Computed values

OH-terminated amorphous SiO2 (4.1 OH nm⁻²), reaction [C5H15N2Si]* + Ru(tmm)(CO)3 → [C5H15N2Si]Ru(tmm)(CO)2* + CO (Ru(tmm)(CO)3 = tricarbonyl(trimethylenemethane)ruthenium) at a full inhibitor layer of tris(dimethylamino)(methyl)silane (bound by SiMe(NMe2)3 + H* → SiC5H15N2* + C2H7N; 1.4 per nm²), 1.45 nm² supercell by ωB97M-V//r²SCAN+rVV10 (remark: not checked against measurements; one patch of a glass that a learned potential made; the slab has a lower form) → reaction energy (from the separated reactants to the adsorbed products) 0.25 eV, reaction energy (from the separated reactants to the separated products) 0.48 eV
SiH2Br* → SiHBr* + H* on W(110) by rev-vdW-DF2 (remark: not checked against measurements) → reaction energy (each species adsorbed separately) -0.41 eV
OH-terminated amorphous TiO2 (4.1 OH nm⁻²), reaction O-H* + Hf(MeCp)2Me(OMe) → O-Hf(MeCp)2(OMe)* + CH4 (Hf(MeCp)2Me(OMe) = methoxo(methyl)bis(methylcyclopentadienyl)hafnium), 1.46 nm² supercell by rev-vdW-DF2//r²SCAN+rVV10 (remark: not checked against measurements; one patch of a glass that a learned potential made) → reaction energy (from the separated reactants to the adsorbed products) -2.91 eV, reaction energy (from the separated reactants to the separated products) -2.64 eV, desorption energy of the gaseous product 0.27 eV
CH3NH(a) → CH3N(a) + H(a) on HfN(100)-Hf/N by optB88-vdW//rev-vdW-DF2 (remark: not checked against measurements; the program warned about an electronic state) → reaction energy (each species adsorbed separately) 0.30 eV
otherwise clean Si0.5Ge0.5(001)-2x1, reaction H* + H* → H2(g) (recombinative desorption) at the two atoms of one dimer (Si-H and Si-H), 2.46 nm² surface cell by rev-vdW-DF2//r²SCAN+rVV10 (remark: not checked against measurements; one random arrangement of the alloy) → reaction energy (to the separated products) 1.71 eV, reaction energy (to the adsorbed products, before desorption) 1.65 eV, desorption energy of the gaseous product 0.06 eV
Si(001) 2x1 (rest of the surface covered with Cl), reaction GeH2(g) → GeH2* (addition to dangling bonds; the Ge atom bridges the two sites) at the two atoms of one dimer (bare Si and bare Si), 2.36 nm² supercell by HSE06-D3(BJ)//r²SCAN+rVV10 (remark: not checked against measurements) → reaction energy (from the separated reactants to the product) -3.33 eV
OH-terminated amorphous HfO2 (6.7 OH nm⁻²), reaction OH* + BuSH → SBu* + H2O (BuSH = butanethiol), 1.19 nm² supercell by optB88-vdW//r²SCAN+rVV10 (remark: not checked against measurements; one patch of a glass that a learned potential made) → reaction energy (from the separated reactants to the adsorbed products) -0.63 eV, reaction energy (from the separated reactants to the separated products) 0.79 eV, desorption energy of the gaseous product 1.42 eV
the reaction Ru(acac)* → Ru(CH3C(O)CHC(CH2)O)* + H* on Ru(10-11), acac: acetylacetonate by optB88-vdW//rev-vdW-DF2 (remark: this method puts whole depositions too far uphill; close to its periodic image, so may depend on the cell's size) → reaction energy (each species adsorbed separately) -0.40 eV
amorphous Zr2Al2O7 network, reaction Zr-O + H2O → Zr-OH + H-O of one molecule with one Zr-O bond, site-averaged over 3 representative bonds by rev-vdW-DF2 on r²SCAN+rVV10 geometries (remark: the same calculation in r2SCAN+rVV10 missed its lab check on reaction energies; a learned potential made the glass; the search is unsure in glasses with a metal; many such bonds gave no path; at some sites the attacked bond doesn't fully break) → reaction energy (from the free gas and the empty glass, negative if favourable) 1.66 eV
surface reaction MoO(CH3)_ads → MoO_ads + CH3_ads over Mo(110) by RPBE//rev-vdW-DF2 (remark: this method puts whole depositions too far uphill) → reaction energy (each species adsorbed separately) 0.16 eV
SiHI3* ⟶ SiHI2* + I* dissociation on the mixed Ru/Si-terminated (110) facet of RuSi (CsCl type) by RPBE//rev-vdW-DF2 (remark: not checked against measurements) → reaction energy (each species adsorbed separately) -1.68 eV
elementary step CO2* → CO* + O* on Si-terminated MoSi2(112) (tetragonal phase) at an initial O* coverage of 7.3 nm⁻², surface cell area 1.24 nm² by rev-vdW-DF2 (remark: not checked against measurements; the surface itself rearranges; the layer rearranges into a lower form than its reference; the layer has a lower arrangement that the search missed; may include a further rebuilding of the surface) → reaction energy (each species adsorbed separately) -0.76 eV
the reaction AlClF2* → AlF2* + Cl* on Al/Ni-terminated NiAl(110) by r²SCAN+rVV10//rev-vdW-DF2 (remark: this method puts whole depositions too far uphill) → reaction energy (each species adsorbed separately) 0.40 eV
the reaction SiN(CH3)2* + H* → HN(CH3)2* + Si* on Si-terminated tetragonal WSi2(112) by optB88-vdW//rev-vdW-DF2 (remark: not checked against measurements) → reaction energy (each species adsorbed separately) 0.12 eV
the reaction Al(C2H5)2* + RhCl3* → Al(C2H5)2Cl* + RhCl2* on Al/Rh-terminated RhAl(110) by rev-vdW-DF2 (remark: this method puts whole depositions too far uphill) → reaction energy (each species adsorbed separately) -1.00 eV
I transfer from adsorbed SiH2I to the Si/Ti-terminated C54-TiSi2(131) surface (unit cell with a < b < c) to give SiH2* and I* by rev-vdW-DF2 (remark: not checked against measurements) → reaction energy (each species adsorbed separately) -0.71 eV